| crystal | symmetry | case | method | remark | result |
|---|---|---|---|---|---|
| VIr3 | Pm-3m | Pd substituting for Ir, 1 in 24 | HISS | - | D(E) averaged from about 0.4 eV below to about 0.4 eV above EF 0.335 states/eV per atom |
| TiCo8 | I4/mmm | - | DFT-PBEsol | - | D(E) averaged from about 0.4 eV below to about 0.4 eV above EF 1.156 states/eV per atom; spin polarisation in the vicinity of the Fermi level -52.77 %; largest single-site spin moment (m_max) 1.375 μ_B |
| YIrBi | P31m | - | DFT-PBEsol | - | D(E) averaged from about 0.4 eV below to about 0.4 eV above EF 0.483 states/eV per atom |
| ordered Zr2.5Ti0.5Pd5 | I4mm | - | hybrid DFT (HSE06) | - | D(E) averaged from about 0.4 eV below to about 0.4 eV above EF 0.440 states/eV per atom |
| CoNiZnGe | F-43m | neutral Ge antisite on the Co site, supercell of 32 atoms | DFT (r2SCAN) | - | D(E) averaged from about 0.4 eV below to about 0.4 eV above EF 0.346 states/eV per atom; spin polarisation in the vicinity of the Fermi level -12.64 %; largest single-site spin moment (m_max) 1.223 μ_B |
| Co3Si | I4/mmm | As substituting for Si, 1 in 8 | rVV10 | - | D(E) averaged from about 0.4 eV below to about 0.4 eV above EF 1.318 states/eV per atom; spin polarisation in the vicinity of the Fermi level -13.33 %; net spin magnetization integrated over the cell 17.56 μ_B; largest single-site spin moment (m_max) 1.084 μ_B |
| AgCuAl3 | I4mm | neutral Ag-site vacancy, supercell of 45 atoms | DFT (LDA) | doubtful | D(E) averaged from about 0.4 eV below to about 0.4 eV above EF 0.344 states/eV per atom |
| TaMoC2 | P-3m1 | neutral Ta-site vacancy, supercell of 36 atoms | hybrid DFT (HSE06) | - | D(E) averaged from about 0.4 eV below to about 0.4 eV above EF 0.391 states/eV per atom |
| BaSr2Ag6 | P6/mmm | Li-on-Ag substitution, 1 out of 18 | DFT (r2SCAN) | - | D(E) averaged from about 0.4 eV below to about 0.4 eV above EF 0.407 states/eV per atom |
| NiAs-type IrSn | - | Zr-on-Sn substitution, Zr doping level: 12.5% | DFT (r2SCAN) | - | D(E) averaged from about 0.4 eV below to about 0.4 eV above EF 0.447 states/eV per atom |
| Cr8Co | I4/mmm | - | MVS | doubtful | D(E) averaged from about 0.4 eV below to about 0.4 eV above EF 0.772 states/eV per atom; spin polarisation in the vicinity of the Fermi level 14.79 %; largest single-site spin moment (m_max) 1.825 μ_B |
| Ta2CN | P-6m2 | Si-on-C substitution, 1 out of 8 | DFT (r2SCAN) | - | D(E) averaged from about 0.4 eV below to about 0.4 eV above EF 0.529 states/eV per atom |
| La3ScZn4 | P4/mmm | neutral Zn antisite on the La site (12-fold site), supercell of 32 atoms | r²SCAN+D3(BJ)-ATM | - | D(E) averaged from about 0.4 eV below to about 0.4 eV above EF 0.855 states/eV per atom |
| PdZn5 | Amm2 | - | r²SCAN+rVV10 | - | D(E) averaged from about 0.4 eV below to about 0.4 eV above EF 0.244 states/eV per atom |
| Ti2Cr2AlC3 MAX phase | - | Mn-on-Cr substitution, Mn doping level: 8.33% | DFT-PBEsol | doubtful | D(E) averaged from about 0.4 eV below to about 0.4 eV above EF 0.528 states/eV per atom; spin polarisation in the vicinity of the Fermi level 2.86 %; net spin magnetization integrated over the cell 4.636 μ_B; largest single-site spin moment (m_max) 1.702 μ_B |
| A15 Ta3Au | Pm-3n | Na substituting for Ta, 1 in 24 | DFT (r2SCAN) | - | D(E) averaged from about 0.4 eV below to about 0.4 eV above EF 0.930 states/eV per atom |
| LaCu4Al8 | C2/m | Zn substituting for Al (14-fold site), 1 in 16 | r²SCAN+D4+SOC | - | D(E) averaged from about 0.4 eV below to about 0.4 eV above EF 0.241 states/eV per atom |
| SrRu2SiP | I4mm | - | DFT (r2SCAN) | - | D(E) averaged from about 0.4 eV below to about 0.4 eV above EF 0.416 states/eV per atom |
| HfZr2S2Te4 | Cm | - | HSE12s | - | D(E) averaged from about 0.4 eV below to about 0.4 eV above EF 0.146 states/eV per atom |
| Ba2MgGa4Al3 | C222 | - | r²SCAN+rVV10+SOC | - | D(E) averaged from about 0.4 eV below to about 0.4 eV above EF 0.291 states/eV per atom |
| SnMoS3Se | C2/m | - | LDA (VWN) | - | D(E) averaged from about 0.4 eV below to about 0.4 eV above EF 0.500 states/eV per atom |
| Mg3In2Sn3 | P-1 | Cd-on-Sn substitution (next to 4 In, 6 Mg and 2 Sn), 1 out of 12 | DFT-PBEsol | - | D(E) averaged from about 0.4 eV below to about 0.4 eV above EF 0.396 states/eV per atom |
| Ba3ZrCr2O9 | P-3m1 | neutral Li interstitial, 30-atom cell | r²SCAN+rVV10 | - | D(E) averaged from about 0.4 eV below to about 0.4 eV above EF 0.306 states/eV per atom; spin polarisation in the vicinity of the Fermi level 100 %; net spin magnetization integrated over the cell 9 μ_B; largest single-site spin moment (m_max) 2.105 μ_B |
| luzonite (Cu3AsS4) | - | - | SOGGA | - | D(E) averaged from about 0.4 eV below to about 0.4 eV above EF 0.227 states/eV per atom |